Relaxed structures from a DFT study of these cases:
- an N dangling bond (backed by three Ga) with Se in place of the N near the interface of Si3N4 on the polar faces of GaN
- an N dangling bond (backed by three Ga) near the interface of Si3N4 on the polar faces of GaN

They can include metastable forms and reference structures, such as a clean host or a free molecule. Learned potentials proposed many of the starting structures, and made any amorphous part.

A periodic cell (Ga75H20N145SeSi50, charge +2), relaxed in HSE06:
291
Lattice="11.4786 0 0 -0.4415 11.4701 0 -0.2932 -0.2245 23.9293" pbc="T T T"
H 7.224 10.663 0.037
Se 8.211 7.66 0.132
N 10.156 1.257 0.462
N 0.054 6.643 0.491
N 9.191 4.418 0.657
N 6.065 4.999 0.72
N 6.969 2.041 0.796
N 3.816 2.74 0.824
N 0.751 3.593 0.82
N 2.101 8.904 0.84
N 10.565 9.751 0.779
N 4.277 11.125 0.796
N 1.679 0.493 0.851
N 3.044 5.802 0.851
N 5.132 8.148 0.899
N 7.385 10.585 1.026
Ga 8.734 2.481 1.266
Ga 10.319 7.941 1.319
Ga 0.399 1.727 1.385
Ga 5.629 3.199 1.409
Ga 10.956 4.906 1.404
Ga 4.719 6.307 1.419
Ga 1.793 7.059 1.359
Ga 0.849 10.268 1.437
Ga 9.231 11.036 1.374
Ga 6.459 0.39 1.502
Ga 3.354 0.951 1.476
Ga 2.567 4.116 1.457
Ga 7.751 5.308 1.468
Ga 3.816 9.403 1.533
Ga 6.77 8.87 1.554
N 10.092 7.888 3.24
N 0.339 1.78 3.347
N 8.78 2.542 3.266
N 10.955 4.869 3.317
N 7.855 5.599 3.314
N 1.673 7.129 3.337
N 9.206 10.978 3.32
N 6.503 0.248 3.427
N 3.458 0.99 3.415
N 5.636 3.305 3.361
N 2.555 4.039 3.396
N 4.795 6.359 3.375
N 6.973 8.672 3.409
N 3.881 9.41 3.434
N 0.801 10.167 3.384
Ga 1.669 0.496 4.021
Ga 10.082 1.281 4.019
Ga 6.992 2.047 3.988
Ga 3.881 2.775 4.045
Ga 0.795 3.546 4.008
Ga 9.215 4.302 3.982
Ga 6.063 5.072 4.029
Ga 3.001 5.84 3.989
Ga -0.065 6.631 4.009
Ga 8.331 7.394 3.961
Ga 2.097 8.893 4.05
Ga 10.518 9.691 3.993
Ga 7.438 10.486 4.03
Ga 5.197 8.12 4.067
Ga 4.316 11.201 4.091
N 6.994 2.021 5.938
N 9.199 4.309 5.915
N 3.008 5.835 5.942
N -0.084 6.614 5.943
N 8.328 7.377 5.899
N 10.513 9.672 5.934
N 1.674 0.488 5.975
N 10.079 1.255 5.964
N 3.89 2.774 5.982
N 0.796 3.542 5.951
N 6.105 5.066 5.951
N 5.216 8.126 5.984
N 2.115 8.901 5.981
N 7.439 10.443 5.96
N 4.327 11.189 6.016
Ga 6.545 0.238 6.618
Ga 3.433 0.997 6.644
Ga 0.368 1.764 6.641
Ga 8.749 2.525 6.598
Ga 5.66 3.275 6.606
Ga 2.564 4.054 6.612
Ga 10.967 4.819 6.594
Ga 7.873 5.59 6.558
Ga 4.769 6.33 6.608
Ga 1.696 7.11 6.604
Ga 10.084 7.902 6.599
Ga 6.993 8.65 6.58
Ga 3.881 9.398 6.629
Ga 0.795 10.178 6.638
Ga 9.203 10.939 6.623
N 8.75 2.519 8.539
N 5.659 3.258 8.546
N 10.981 4.811 8.536
N 7.873 5.588 8.488
N 4.78 6.308 8.544
N 1.706 7.104 8.536
N 10.096 7.921 8.54
N 6.991 8.643 8.514
N 6.541 0.213 8.566
N 3.438 0.986 8.588
N 0.38 1.748 8.601
N 2.569 4.038 8.56
N 3.886 9.373 8.558
N 0.807 10.166 8.597
N 9.206 10.927 8.571
Ga 9.196 4.322 9.133
Ga -0.066 6.619 9.143
Ga 8.326 7.372 9.13
Ga 10.078 1.247 9.201
Ga 6.985 1.998 9.197
Ga 3.89 2.77 9.227
Ga 0.826 3.534 9.247
Ga 6.122 5.037 9.162
Ga 3.006 5.818 9.207
Ga 5.229 8.098 9.151
Ga 2.126 8.874 9.229
Ga 7.436 10.412 9.196
Ga 4.311 11.158 9.189
Ga 1.699 0.46 9.294
Ga 10.536 9.695 9.291
N 8.341 7.384 11.04
N 10.059 1.25 11.135
N 9.194 4.347 11.053
N 6.14 4.991 11.108
N 3.003 5.811 11.148
N -0.066 6.644 11.059
N 5.246 8.051 11.084
N 4.277 11.098 11.121
N 6.989 1.966 11.158
N 3.894 2.765 11.176
N 0.826 3.539 11.237
N 2.144 8.839 11.181
N 7.427 10.398 11.159
N 1.715 0.436 11.27
N 10.549 9.748 11.318
Ga 6.476 0.16 11.722
Ga 8.77 2.57 11.7
Ga 10.956 4.874 11.652
Ga 7.868 5.628 11.721
Ga 4.796 6.254 11.713
Ga 10.087 7.904 11.739
Ga 6.997 8.592 11.714
Ga 0.348 1.722 11.848
Ga 5.666 3.222 11.778
Ga 1.671 7.057 11.815
Ga 3.929 9.284 11.755
Ga 3.49 0.97 11.866
Ga 2.604 4.06 11.926
Ga 9.124 11.008 11.867
Ga 0.927 10.109 12.006
H 0.202 1.522 13.39
H 3.769 1.117 13.454
N 6.114 -0.011 13.556
N 8.943 2.941 13.554
N 10.798 5.188 13.585
N 8.087 5.765 13.636
N 5.022 6.081 13.608
N 9.996 7.808 13.636
N 6.986 8.271 13.604
N 1.401 7.115 13.74
N 4.061 8.661 13.749
N 2.964 4.258 13.804
N 9.028 -0.013 13.939
N 5.588 3.114 13.872
H -0.01 4.526 13.999
N 1.572 9.797 13.958
H 6.559 3.363 14.091
Si 9.157 4.562 14.078
H 4.266 9.595 14.132
Si 8.402 7.403 14.152
Si 5.499 7.591 14.196
Si -0.218 6.822 14.257
H 0.463 2.645 14.447
Si 4.568 4.624 14.359
Si 2.386 8.32 14.479
H 9.326 10.961 14.482
Si 5.609 1.317 14.58
Si 6.966 11.163 14.627
Si 8.84 1.702 14.713
N 0.569 3.381 15.15
Si 0.902 10.576 15.249
N 7.263 1.355 15.295
Si 2.191 3.885 15.267
N 1.528 0.782 15.505
N 9.22 4.312 15.744
N 10.678 10.625 15.677
N 4.669 0.437 15.909
N 10.109 1.819 15.909
N 3.38 2.713 15.851
N 5.7 7.627 15.911
N 8.471 7.838 15.866
N 6.602 10.159 15.943
N -0.381 6.766 16.01
N 4.723 4.798 16.096
Si 10.628 3.441 16.156
N 2.809 8.02 16.175
Si -0.091 0.785 16.27
Si 3.033 1.148 16.27
H 9.079 5.107 16.348
N 1.967 5.227 16.407
Si 7.04 8.569 16.441
Si 9.816 7.56 16.886
Si 4.381 7.904 16.898
N 1.293 10.006 16.895
Si 5.279 10.839 16.922
Si 4.553 3.303 16.98
H 6.428 2.006 17.076
Si 0.507 5.729 17.138
Si 3.463 5.357 17.201
Si -0.356 10.175 17.289
N 4.254 9.551 17.532
N 11.083 4.19 17.604
Si 2.522 9.147 17.587
N 5.7 2.309 17.729
H 6.821 5.992 17.776
N 2.595 1.309 17.917
N 10.313 8.888 17.939
N -0.135 0.286 18.003
N 9.412 6.414 18.089
N 4.08 6.667 18.103
N 6.848 0.068 18.219
N 3.52 3.968 18.209
N 7.08 8.739 18.171
H 2.01 0.585 18.303
N 0.613 6.734 18.576
H 8.774 2.11 18.654
Si 7.936 5.925 18.733
Si 2.699 2.679 18.92
Si 7.386 10.322 18.913
Si 10.084 3.859 19.031
N 9.668 2.18 19.132
Si 5.898 1.237 19.165
N 8.37 4.384 19.32
N 2.131 8.824 19.338
Si 10.382 0.658 19.41
Si 10.586 6.489 19.361
N 8.997 10.648 19.52
Si 10.121 9.277 19.621
Si 6.504 8.071 19.704
Si 4.277 6.224 19.806
Si 1.623 7.237 19.911
N 5.004 -0.158 20
N 1.345 2.989 19.973
N 3.879 2.21 20.066
N 10.956 4.95 20.057
N 5.439 4.855 20.172
N 7.479 6.77 20.205
N 2.572 5.825 20.257
N 9.871 7.758 20.324
N 4.905 7.883 20.287
N 6.423 2.431 20.38
Si 7.119 4.002 20.413
N 6.746 9.647 20.389
N 2.15 0.278 20.513
Si 1.153 4.622 20.587
N -0.025 9.847 20.603
Si 1.717 10.024 20.578
Si 4.912 3.31 20.74
Si 3.788 0.678 20.796
Si 4.737 9.656 20.828
N 11 0.897 21.149
Si 1.145 1.565 21.052
H -0.378 10.677 21.096
Si 8.698 7.157 21.375
N 0.703 7.331 21.514
H 0.168 8.198 21.478
N 3.121 9.833 21.708
Si 7.172 10.035 21.994
N 8.396 0.148 22.235
N 7.36 4.289 22.157
N 0.797 4.793 22.299
N 9.586 5.933 22.294
N 4.5 3.605 22.385
N 5.495 10.071 22.444
N 4.073 0.915 22.472
Si 9.835 1.214 22.518
N 1.674 2.27 22.539
N 10.117 2.991 22.518
H 5.461 6.112 22.521
N 8.061 8.443 22.46
H 7.61 0.711 22.587
Si -0.125 6.201 22.6
Si 8.968 4.334 22.804
Si 5.758 4.713 22.883
Si 3.416 2.386 23.034
Si 0.387 3.33 23.029
Si 4.012 10.81 22.978
H 10.306 9.567 23.692
H 4.867 7.985 23.812
H 1.882 8.702 23.751

A periodic cell (Ga75H20N145SeSi50, charge +1, net moment 1 μB), relaxed in HSE06:
291
Lattice="11.4786 0 0 -0.4415 11.4701 0 -0.2932 -0.2245 23.9293" pbc="T T T"
H 7.173 10.43 0.027
Se 8.192 7.454 0.288
N 10.153 1.237 0.442
N 0.06 6.625 0.513
N 9.19 4.378 0.674
N 6.972 2.003 0.807
N 3.82 2.721 0.83
N 0.757 3.575 0.825
N 6.074 4.959 0.758
N 2.108 8.881 0.843
N 10.551 9.702 0.792
N 4.282 11.105 0.781
N 1.677 0.465 0.852
N 3.048 5.781 0.874
N 5.143 8.119 0.919
N 7.377 10.498 1.012
Ga 8.731 2.481 1.256
Ga 10.279 7.893 1.343
Ga 9.212 10.998 1.34
Ga 0.391 1.701 1.368
Ga 5.646 3.175 1.42
Ga 10.949 4.879 1.41
Ga 4.731 6.274 1.429
Ga 1.792 7.038 1.369
Ga 0.834 10.235 1.419
Ga 6.483 0.336 1.476
Ga 3.357 0.927 1.464
Ga 2.571 4.092 1.466
Ga 7.785 5.404 1.475
Ga 3.83 9.381 1.521
Ga 6.811 8.773 1.598
N 0.337 1.757 3.341
N 8.78 2.516 3.27
N 10.954 4.846 3.328
N 10.094 7.862 3.277
N 9.198 10.954 3.306
N 6.507 0.219 3.417
N 3.457 0.965 3.411
N 5.634 3.275 3.376
N 2.555 4.014 3.406
N 7.856 5.557 3.365
N 4.798 6.333 3.392
N 1.675 7.106 3.351
N 3.88 9.387 3.432
N 0.796 10.144 3.379
N 6.969 8.644 3.465
Ga 1.666 0.472 4.005
Ga 10.078 1.254 4.005
Ga 6.995 2.018 3.977
Ga 3.882 2.749 4.043
Ga 0.79 3.523 4.004
Ga 9.207 4.275 3.988
Ga 6.073 5.043 4.035
Ga 3.004 5.817 3.99
Ga -0.066 6.609 4.017
Ga 8.329 7.354 3.981
Ga 2.096 8.876 4.043
Ga 10.512 9.668 3.986
Ga 7.437 10.46 4.031
Ga 5.192 8.097 4.077
Ga 4.32 11.178 4.079
N 6.994 2 5.939
N 9.201 4.287 5.929
N 3.006 5.816 5.949
N 8.327 7.357 5.925
N 10.511 9.657 5.936
N 1.673 0.47 5.969
N 10.079 1.235 5.961
N 3.888 2.754 5.986
N 0.794 3.523 5.954
N 6.101 5.045 5.965
N -0.083 6.594 5.956
N 5.21 8.107 5.999
N 2.112 8.885 5.981
N 7.438 10.427 5.968
N 4.327 11.172 6.013
Ga 6.544 0.222 6.614
Ga 3.43 0.978 6.637
Ga 0.366 1.744 6.633
Ga 8.749 2.505 6.595
Ga 5.659 3.255 6.603
Ga 2.562 4.035 6.609
Ga 10.966 4.8 6.596
Ga 7.872 5.568 6.562
Ga 4.767 6.31 6.61
Ga 1.696 7.094 6.602
Ga 10.084 7.886 6.6
Ga 6.991 8.633 6.579
Ga 3.878 9.383 6.627
Ga 0.792 10.162 6.631
Ga 9.202 10.923 6.62
N 8.748 2.505 8.541
N 5.657 3.244 8.548
N 10.981 4.798 8.542
N 7.871 5.575 8.496
N 1.705 7.094 8.538
N 10.096 7.91 8.546
N 6.988 8.632 8.519
N 6.538 0.201 8.568
N 3.435 0.973 8.585
N 0.378 1.736 8.6
N 2.567 4.026 8.561
N 4.778 6.295 8.55
N 3.882 9.363 8.56
N 0.804 10.155 8.596
N 9.204 10.916 8.574
Ga 9.195 4.309 9.131
Ga -0.066 6.608 9.142
Ga 8.324 7.36 9.127
Ga 5.226 8.088 9.147
Ga 10.076 1.235 9.199
Ga 6.983 1.986 9.195
Ga 3.887 2.758 9.223
Ga 0.824 3.522 9.245
Ga 6.12 5.025 9.161
Ga 3.003 5.807 9.205
Ga 2.123 8.865 9.227
Ga 7.434 10.402 9.193
Ga 4.309 11.148 9.186
Ga 1.696 0.449 9.289
Ga 10.535 9.684 9.288
N 8.338 7.378 11.039
N 10.057 1.246 11.136
N 9.192 4.342 11.054
N 6.137 4.986 11.109
N 3 5.806 11.148
N -0.067 6.638 11.06
N 5.242 8.047 11.082
N 4.274 11.093 11.12
N 6.987 1.963 11.159
N 3.891 2.759 11.175
N 0.823 3.533 11.238
N 2.14 8.834 11.181
N 7.424 10.395 11.16
N 1.712 0.43 11.267
N 10.547 9.743 11.318
Ga 6.472 0.158 11.719
Ga 8.768 2.566 11.699
Ga 10.954 4.87 11.652
Ga 7.866 5.623 11.719
Ga 4.793 6.251 11.709
Ga 10.085 7.898 11.735
Ga 6.994 8.588 11.709
Ga 0.346 1.716 11.848
Ga 5.662 3.218 11.776
Ga 1.669 7.054 11.816
Ga 3.926 9.281 11.751
Ga 3.486 0.965 11.865
Ga 2.601 4.055 11.924
Ga 9.122 11.003 11.865
Ga 0.924 10.106 12.006
H 3.754 1.115 13.45
H 0.202 1.522 13.392
N 6.11 0.001 13.553
N 8.944 2.946 13.552
N 10.796 5.193 13.586
N 8.084 5.767 13.633
N 5.018 6.087 13.604
N 9.993 7.81 13.632
N 6.983 8.272 13.599
N 1.397 7.123 13.74
N 4.058 8.666 13.745
N 2.956 4.268 13.8
N 9.027 -0.006 13.938
N 5.581 3.121 13.872
H -0.014 4.53 14.004
N 1.569 9.806 13.957
H 6.551 3.372 14.088
Si 9.155 4.566 14.078
Si 8.399 7.406 14.149
H 4.264 9.6 14.128
Si 5.495 7.596 14.193
Si -0.221 6.828 14.26
Si 4.559 4.634 14.358
H 0.459 2.653 14.454
Si 2.383 8.328 14.479
H 9.325 10.969 14.483
Si 5.61 1.328 14.581
Si 6.964 11.173 14.623
Si 8.841 1.71 14.713
N 0.563 3.391 15.153
Si 0.902 10.589 15.249
N 7.263 1.366 15.29
Si 2.185 3.899 15.268
N 1.528 0.795 15.504
N 9.212 4.318 15.744
N 10.679 10.639 15.674
N 3.375 2.73 15.847
N 4.665 0.455 15.903
N 10.108 1.83 15.907
N 5.697 7.637 15.906
N 8.47 7.843 15.86
N 6.597 10.166 15.932
N -0.387 6.775 16.011
N 4.713 4.819 16.09
Si 10.623 3.453 16.163
N 2.808 8.033 16.172
Si -0.092 0.798 16.273
Si 3.03 1.166 16.272
H 9.058 5.107 16.355
N 1.96 5.243 16.401
Si 7.04 8.577 16.434
Si 9.81 7.57 16.891
Si 4.381 7.919 16.897
N 1.293 10.02 16.892
Si 5.277 10.856 16.913
Si 4.543 3.327 16.978
H 6.421 2.034 17.064
Si 0.503 5.741 17.142
Si 3.455 5.38 17.2
Si -0.358 10.189 17.288
N 4.253 9.567 17.523
N 11.078 4.204 17.606
Si 2.519 9.158 17.589
N 5.696 2.339 17.718
H 6.813 6.041 17.849
N 2.595 1.335 17.918
N 10.309 8.904 17.931
N -0.14 0.301 18
N 9.409 6.424 18.093
N 4.074 6.686 18.1
N 6.848 0.105 18.18
N 3.511 3.99 18.203
N 7.092 8.756 18.156
H 2.032 0.602 18.319
N 0.619 6.745 18.574
H 8.763 2.134 18.659
Si 7.942 5.972 18.791
Si 2.692 2.706 18.925
Si 7.38 10.351 18.871
Si 10.082 3.878 19.043
N 9.663 2.199 19.123
Si 5.9 1.266 19.151
N 8.374 4.417 19.349
N 2.129 8.838 19.331
Si 10.377 0.675 19.414
Si 10.591 6.499 19.362
N 8.988 10.66 19.509
Si 10.127 9.29 19.622
Si 6.514 8.113 19.71
Si 4.288 6.256 19.812
Si 1.624 7.253 19.919
N 4.993 -0.103 19.965
N 1.331 3.009 19.967
N 3.856 2.257 20.085
N 10.963 4.965 20.06
N 5.443 4.887 20.174
N 2.58 5.846 20.258
N 7.505 6.842 20.253
N 9.91 7.766 20.311
N 4.912 7.912 20.271
N 6.671 9.736 20.325
N 6.415 2.461 20.368
Si 7.122 4.026 20.435
N 2.153 0.302 20.505
Si 1.156 4.64 20.596
N -0.015 9.874 20.586
Si 1.729 10.047 20.571
Si 4.908 3.345 20.745
Si 3.787 0.712 20.793
Si 4.771 9.71 20.799
Si 1.144 1.584 21.049
N 11 0.921 21.139
H -0.372 10.691 21.096
Si 8.729 7.282 21.43
N 0.719 7.35 21.531
H 0.174 8.21 21.488
N 3.146 9.864 21.68
Si 7.221 10.162 21.905
N 8.362 0.298 22.156
N 7.367 4.293 22.175
N 0.809 4.81 22.306
N 9.6 5.973 22.303
N 8.285 8.78 22.254
N 4.51 3.616 22.396
N 5.532 10.129 22.41
N 4.081 0.928 22.468
H 7.571 0.861 22.488
Si 9.826 1.258 22.504
N 1.68 2.282 22.535
N 10.135 3.023 22.514
H 5.468 6.101 22.559
Si -0.121 6.214 22.616
Si 8.977 4.365 22.824
Si 5.771 4.705 22.93
Si 3.424 2.394 23.038
Si 0.395 3.343 23.033
Si 4.039 10.822 22.961
H 10.229 9.477 23.703
H 4.907 7.947 23.832
H 1.884 8.668 23.753

A periodic cell (Ga75H20N145SeSi50), relaxed in HSE06:
291
Lattice="11.4786 0 0 -0.4415 11.4701 0 -0.2932 -0.2245 23.9293" pbc="T T T"
H 7.2 10.342 0.017
N 10.152 1.223 0.433
Se 8.175 7.357 0.35
N 0.066 6.61 0.528
N 9.191 4.354 0.687
N 6.972 1.984 0.828
N 3.818 2.706 0.834
N 0.76 3.563 0.828
N 6.074 4.931 0.782
N 2.112 8.865 0.841
N 10.54 9.671 0.788
N 4.286 11.094 0.775
N 1.675 0.447 0.858
N 3.051 5.766 0.894
N 5.145 8.1 0.928
N 7.377 10.458 1.006
Ga 8.736 2.468 1.243
Ga 10.25 7.863 1.341
Ga 9.206 10.972 1.319
Ga 0.386 1.686 1.356
Ga 5.646 3.154 1.427
Ga 10.945 4.864 1.412
Ga 4.74 6.255 1.435
Ga 1.79 7.024 1.372
Ga 0.821 10.21 1.398
Ga 6.496 0.303 1.458
Ga 3.36 0.907 1.452
Ga 2.569 4.075 1.469
Ga 7.792 5.393 1.518
Ga 3.837 9.368 1.511
Ga 6.831 8.729 1.605
N 0.337 1.741 3.339
N 8.783 2.495 3.274
N 10.954 4.827 3.337
N 10.092 7.842 3.291
N 9.198 10.935 3.302
N 6.51 0.197 3.413
N 3.457 0.946 3.408
N 5.63 3.254 3.388
N 2.555 3.996 3.414
N 7.854 5.517 3.415
N 4.801 6.313 3.404
N 1.676 7.089 3.359
N 3.88 9.371 3.429
N 0.793 10.125 3.371
N 6.968 8.624 3.484
Ga 1.665 0.453 3.99
Ga 10.077 1.233 3.997
Ga 6.997 1.996 3.967
Ga 3.88 2.728 4.042
Ga 0.789 3.505 4.002
Ga 9.209 4.248 4
Ga 6.072 5.018 4.049
Ga 3.005 5.801 3.988
Ga -0.067 6.592 4.018
Ga 8.327 7.328 3.984
Ga 2.095 8.862 4.035
Ga 10.509 9.648 3.978
Ga 7.439 10.44 4.026
Ga 5.192 8.081 4.078
Ga 4.323 11.161 4.071
N 6.995 1.984 5.939
N 9.206 4.267 5.945
N 8.328 7.341 5.936
N 10.511 9.642 5.936
N 1.673 0.454 5.964
N 10.08 1.218 5.961
N 3.887 2.738 5.99
N 0.796 3.507 5.958
N 6.098 5.028 5.981
N 3.006 5.801 5.953
N -0.082 6.578 5.962
N 5.208 8.093 6.005
N 2.113 8.872 5.98
N 7.44 10.413 5.97
N 4.328 11.158 6.011
Ga 6.545 0.207 6.61
Ga 3.43 0.961 6.632
Ga 0.367 1.728 6.628
Ga 8.751 2.486 6.595
Ga 5.659 3.236 6.604
Ga 2.563 4.02 6.607
Ga 10.969 4.784 6.598
Ga 7.873 5.551 6.563
Ga 4.766 6.296 6.612
Ga 1.696 7.081 6.599
Ga 10.084 7.872 6.598
Ga 6.992 8.619 6.576
Ga 3.877 9.37 6.623
Ga 0.791 10.148 6.624
Ga 9.203 10.908 6.617
N 8.75 2.493 8.545
N 10.984 4.787 8.547
N 7.872 5.563 8.5
N 1.707 7.084 8.539
N 10.098 7.899 8.548
N 6.988 8.622 8.521
N 6.538 0.191 8.568
N 3.435 0.961 8.584
N 0.379 1.725 8.599
N 5.658 3.232 8.551
N 2.568 4.015 8.563
N 4.778 6.285 8.555
N 3.882 9.353 8.559
N 0.805 10.144 8.593
N 9.205 10.905 8.575
Ga 9.196 4.298 9.131
Ga -0.064 6.598 9.141
Ga 8.325 7.35 9.124
Ga 5.226 8.079 9.145
Ga 10.078 1.224 9.199
Ga 6.985 1.975 9.195
Ga 3.888 2.746 9.222
Ga 0.825 3.511 9.245
Ga 6.12 5.013 9.161
Ga 3.003 5.797 9.205
Ga 2.123 8.855 9.225
Ga 7.434 10.392 9.192
Ga 4.31 11.137 9.185
Ga 1.696 0.437 9.286
Ga 10.536 9.674 9.287
N 8.34 7.371 11.037
N 10.058 1.239 11.137
N 9.195 4.337 11.054
N 6.138 4.979 11.111
N 3.001 5.8 11.148
N -0.064 6.631 11.059
N 5.243 8.042 11.08
N 4.276 11.086 11.119
N 6.989 1.958 11.159
N 3.892 2.751 11.174
N 0.825 3.525 11.239
N 2.141 8.828 11.18
N 7.425 10.389 11.161
N 1.711 0.421 11.263
N 10.548 9.737 11.318
Ga 6.473 0.153 11.72
Ga 8.77 2.561 11.7
Ga 10.957 4.864 11.654
Ga 7.868 5.618 11.72
Ga 4.795 6.246 11.709
Ga 10.086 7.891 11.734
Ga 6.996 8.581 11.707
Ga 0.348 1.708 11.848
Ga 5.662 3.212 11.777
Ga 1.671 7.048 11.818
Ga 3.927 9.275 11.752
Ga 3.484 0.957 11.866
Ga 2.603 4.049 11.924
Ga 9.124 10.997 11.868
Ga 0.925 10.099 12.01
H 3.731 1.104 13.446
H 0.207 1.515 13.391
N 8.95 2.947 13.55
N 6.114 0.011 13.554
N 10.799 5.193 13.586
N 8.087 5.766 13.633
N 5.021 6.09 13.602
N 9.995 7.808 13.629
N 6.986 8.269 13.595
N 1.399 7.125 13.739
N 4.06 8.669 13.742
N 2.958 4.272 13.797
N 9.033 -0.007 13.937
N 5.583 3.123 13.872
H -0.012 4.531 14.007
N 1.569 9.806 13.957
H 6.554 3.377 14.086
Si 9.159 4.567 14.08
H 4.266 9.601 14.127
Si 8.402 7.407 14.152
Si 5.499 7.598 14.195
Si -0.219 6.83 14.263
Si 4.56 4.638 14.358
H 0.465 2.654 14.457
Si 2.385 8.33 14.482
H 9.331 10.97 14.487
Si 5.622 1.335 14.589
Si 6.969 11.177 14.623
Si 8.851 1.712 14.713
N 0.566 3.396 15.151
N 7.274 1.371 15.287
Si 2.188 3.905 15.268
Si 0.907 10.593 15.253
N 1.538 0.799 15.503
N 9.215 4.318 15.745
N 10.685 10.647 15.674
N 3.38 2.738 15.843
N 4.672 0.466 15.9
N 10.118 1.834 15.901
N 5.701 7.643 15.904
N 8.475 7.848 15.857
N 6.598 10.169 15.925
N -0.383 6.78 16.01
N 4.713 4.828 16.087
Si 10.627 3.457 16.167
N 2.813 8.037 16.169
Si -0.082 0.803 16.277
Si 3.037 1.175 16.273
H 9.055 5.103 16.362
N 1.964 5.25 16.395
Si 7.045 8.582 16.437
Si 9.815 7.579 16.898
Si 4.386 7.926 16.899
N 1.296 10.022 16.891
Si 5.282 10.865 16.915
Si 4.545 3.338 16.978
H 6.428 2.052 17.065
Si 0.509 5.746 17.143
Si 3.456 5.391 17.202
Si -0.355 10.196 17.295
N 4.254 9.576 17.515
N 11.084 4.21 17.605
Si 2.52 9.161 17.594
N 5.7 2.357 17.714
N 2.606 1.348 17.918
H 6.823 6.066 17.89
N 10.31 8.913 17.932
N -0.124 0.317 17.996
N 9.417 6.422 18.087
N 4.076 6.696 18.098
N 7.097 8.768 18.148
N 6.847 0.124 18.163
N 3.512 3.999 18.199
H 2.052 0.611 18.326
N 0.635 6.744 18.569
H 8.736 2.153 18.706
Si 7.956 6.006 18.83
Si 2.698 2.718 18.931
Si 7.377 10.367 18.859
Si 10.085 3.89 19.047
Si 5.903 1.281 19.148
N 9.666 2.212 19.108
N 2.127 8.844 19.328
Si 10.376 0.686 19.407
N 8.383 4.438 19.366
Si 10.604 6.499 19.357
N 8.987 10.679 19.469
Si 10.118 9.297 19.641
Si 6.525 8.136 19.721
Si 4.3 6.278 19.819
N 4.993 -0.072 19.95
Si 1.629 7.261 19.927
N 1.336 3.019 19.965
N 3.856 2.278 20.096
N 10.977 4.968 20.059
N 5.449 4.905 20.18
N 2.59 5.856 20.261
N 7.534 6.891 20.276
N 9.956 7.756 20.295
N 4.918 7.924 20.265
N 6.641 9.773 20.3
N 6.42 2.48 20.363
Si 7.128 4.046 20.449
N 2.158 0.315 20.5
Si 1.164 4.649 20.601
N -0.01 9.893 20.579
Si 1.735 10.059 20.57
Si 3.791 0.725 20.796
Si 4.914 3.362 20.751
Si 4.807 9.744 20.796
Si 1.146 1.593 21.045
N 11.002 0.939 21.126
H -0.369 10.697 21.106
N 0.739 7.361 21.545
Si 8.756 7.419 21.461
H 0.181 8.212 21.493
N 3.163 9.884 21.664
Si 7.312 10.161 21.87
N 8.362 0.356 22.1
N 7.371 4.298 22.189
N 8.396 8.917 22.174
N 0.819 4.816 22.312
N 9.61 6.005 22.309
H 7.55 0.921 22.358
N 4.518 3.619 22.406
N 5.564 10.156 22.396
N 4.088 0.933 22.471
Si 9.816 1.276 22.485
N 1.683 2.287 22.534
N 10.142 3.04 22.516
H 5.467 6.094 22.589
Si -0.125 6.219 22.62
Si 8.986 4.399 22.832
Si 4.072 10.824 22.95
Si 3.429 2.395 23.039
Si 0.396 3.348 23.032
Si 5.782 4.701 22.955
H 10.156 9.426 23.697
H 4.926 7.926 23.842
H 1.887 8.643 23.752
